First-principles data

Q: What does SevenNet-l3i5 (machine-learned potential) give for Ag1 Gd2 Zn1 (No. 123)?
A: The volume is 24.3 Å³/atom.

Q: What does r²SCAN give for P-site Te in P2 S3 Sb1 Y6 (No. 12) (25% Te)?
A: The DOS within ~0.4 eV of E_F is 0.337 states/eV per atom.

Task: estimate the r2SCAN+rVV10 result for Ca-site Ir in ilmenite-type CaSnO3 (1 in 8).
Answer: ΔE_sub 9.13 eV

Task: estimate the GGA-PBEsol result for a neutral Zn vacancy in Sc4Rh2PdZn (R-3m) (32-atom cell).
Answer: DOS within ~0.4 eV of E_F 0.613 states/eV per atom

Task: estimate the PET-OMAD-S (machine-learned potential) result for ordered Hg0.2Zn0.8Te (No. 160).
Answer: c44 17.06 GPa, Poisson's ratio (Voigt–Reuss–Hill average) 0.318, isotropic aggregate V_P 3.397 km s⁻¹, polycrystalline shear wave velocity 1.756 km s⁻¹ and Debye temperature derived from elastic moduli 189.9 K

Q: What does GGA-PBEsol give for a neutral Cu vacancy defect in Cu1 Si1 Y1 (No. 129) (24-atom cell)?
A: The DOS within ~0.4 eV of E_F is 0.435 states/eV per atom.

Task: estimate the HSE03 result for a (11-20)-oriented surface of ordered PbS0.25Se0.5Te0.25 (No. 160) (10.8 Å film).
Answer: ionization potential 4.85 eV

Q: What does OFR2 give for Ta-site Nb in Ru2 Ta1 Ti3 (No. 123) (1 in 4)?
A: The DOS within ~0.4 eV of E_F is 0.650 states/eV per atom.

Task: estimate the GGA-PBEsol result for a (110)-oriented surface of Co2 Pt1 (No. 139) (9.3 Å film).
Answer: DOS within ~0.2 eV of E_F 1.066 states/eV per atom, spin polarization P close to the Fermi level -67.08 % and largest single-site spin moment (m_max) 1.945 μB

Task: estimate the GGA-PBEsol result for TlNi3O6 (C2/m).
Answer: volume 13.0 Å³/atom

Task: estimate the HSE result for a neutral Ni vacancy defect in Al9 Cu2 Ni2 Pt2 (No. 164) (45-atom cell, from the pure elements) (remark: doubtful: it includes the strain energy of another functional's geometry).
Answer: formation energy 2.43 eV

Task: estimate the HSE result for a (110)-oriented surface of H6 Pt1 Rb2 (No. 225) (11.9 Å film).
Answer: theoretical direct gap E_g,dir 5.048 eV

Q: What does WC give for a (001)-oriented surface of Ni8 W1 (No. 139) (7.1 Å film) (remark: doubtful: it includes the strain energy of another functional's geometry)?
A: The specific surface energy is 3.24 J/m^2.

Q: What does r2SCAN+rVV10 give for Bi1 Mg3 Pt12 (No. 123)?
A: The DOS within ~0.4 eV of E_F is 0.640 states/eV per atom.

Q: What does HSE give for a (001)-oriented surface of Ni1 Pt2 Y3 (No. 11) (10.5 Å film)?
A: The electron work function is 2.49 eV.

Q: What does r²SCAN give for the (100) surface of SrPtGa3 (I4mm) (13.1 Å film)?
A: The specific surface energy is 0.96 J/m^2.

Task: estimate the r2SCAN+rVV10 result for a (100)-oriented surface of Fe1 Pd6 Zn5 (No. 12) (19.6 Å film).
Answer: electron work function 4.83 eV

Q: What does r²SCAN give for a (100)-oriented surface of Ag2 Ca1 Zn2 (No. 139) (6.3 Å film)?
A: The DOS within ~0.2 eV of E_F is 0.368 states/eV per atom.

Q: What does optB88-vdW give for a neutral S interstitial in ordered InTe0.4Se0.2S0.4 (No. 12) (30-atom cell)?
A: The DOS within ~0.4 eV of E_F is 0.346 states/eV per atom.

Q: What does r²SCAN give for Ta3Mo (Pmma)?
A: The lattice parameter a is 4.626 Å, the lattice constant b is 3.247 Å, the unit cell dimension c is 9.237 Å, the mass density is 15.29 g/cc, the mean nearest-neighbour distance is 2.765 Å and the minimum distance between any two atoms is 2.731 Å.

Q: What does HSE give for a neutral Mo antisite on the Mn site in Mn1 Mo1 V2 (No. 123) (32-atom cell, from the pure elements) (remark: doubtful: it includes the strain energy of another functional's geometry)?
A: The formation energy is -1.41 eV.

Task: estimate the GGA-PBEsol result for a (110)-oriented surface of Hf2 Mn1 Rh1 (No. 123) (4.5 Å film).
Answer: DOS within ~0.2 eV of E_F 1.010 states/eV per atom, spin polarization P close to the Fermi level -38.76 % and largest single-site spin moment (m_max) 2.110 μB

Task: estimate the r2SCAN+D4 result for a neutral Ga antisite on the Te site in Ga1 In1 Se3 Te1 Zn1 (No. 1) (35-atom cell, from the pure elements) (remark: doubtful: it includes the strain energy of another functional's geometry).
Answer: formation energy 2.34 eV

Q: What does GGA-PBEsol give for O-site C (site 1 of 2) in O1 Zr4 (No. 148) (1 in 6)?
A: The ΔE_sub is 4.08 eV.

Q: What does HSE give for Te substituting for Cl (site 1 of 3) in CsAlCl4 (Pnma) (1 in 32)?
A: The ΔE_sub is 3.19 eV.

Task: estimate the OFR2 result for ZrTi2Pt9 (P-3m1).
Answer: DOS within ~0.4 eV of E_F 0.577 states/eV per atom

Q: What does r2SCAN+D3(BJ)-ATM give for the (11-20) surface of KAsF6 (R-3m) (3.7 Å film)?
A: The E_vac − E_CBM is 2.89 eV.

Q: What does r²SCAN give for Zn2Ge2P3Sb (C2)?
A: The formation enthalpy is -0.19 eV atom⁻¹.

Q: What does HSE give for a (110)-oriented surface of Cl4 F2 Rb2 V1 (No. 12) (16.8 Å film)?
A: The ionization potential is 7.61 eV.

Q: What does GGA-PBEsol give for a (100) surface slab of Br5 In1 Na4 (about 14 Å thick ({310} on the underlying cubic axes), with Li for the outermost Na)?
A: The ionization potential is 4.50 eV.

Q: What does HISS give for the (001) surface of FePd2Ni6 (C2/m) (10.8 Å film) (remark: doubtful: it includes the strain energy of another functional's geometry)?
A: The specific surface energy is 1.07 J/m^2.

Q: What does GGA-PBEsol give for Ba-site Sr (10-fold site) in Ba2 Bi2 Ge1 (No. 12) (1 in 12)?
A: The ΔE_sub is 0.36 eV.